Computed values

Formula; Case; Functional; Remark; Result
hydroxylated α-Al2O3(0001), with 15.3 bridging OH per nm²; reaction O-H* + Zr(OMe)4 → O-Zr(OMe)3* + MeOH (first ligand exchange), in-plane supercell area of 1.37 nm²; r2SCAN+rVV10; -; "H-O distance at the transition state (a bond that the reaction forms) 1.37 Å; Zr-O distance at the transition state (a bond that the reaction forms) 2.34 Å; O-H distance at the transition state (a bond that the reaction breaks) 1.08 Å; Zr-O distance at the transition state (a bond that the reaction breaks) 2.18 Å"
amorphous SiO2 with 4.1 OH/nm²; "reaction O-H* + O-Cu(dmap)* → (O)2Cu* + Hdmap (later ligand exchange; following O-H* + Cu(dmap)2 → O-Cu(dmap)* + Hdmap; the grafted Cu is bonded to one O of the surface; dmap = 1-dimethylamino-2-propoxo), A = 1.45 nm² per surface cell"; r2SCAN+rVV10; one patch of a glass that a learned potential made; "H-O distance at the transition state (a bond that the reaction forms) 1.28 Å; Cu-O distance at the transition state (a bond that the reaction forms) 2.11 Å; O-H distance at the transition state (a bond that the reaction breaks) 1.15 Å; Cu-O distance at the transition state (a bond that the reaction breaks) 1.89 Å; Cu-N distance at the transition state (a bond that the reaction breaks) 2.02 Å; lower bound on the transition state's imaginary frequency 754 cm-1"